Formula & Case & Theory & Remark & Migration barrier into a neighboring Ru vacancy [eV] \\
\hline
tin in place of an ruthenium atom in amorphous Ru80P20 & mean over sites & r2SCAN meta-GGA & not checked against measurements; a learned potential made the glass; some hops end in hardly any well; only 2 sites gave a value; sites were chosen for an easy hop of the host's atom & 0.51 \\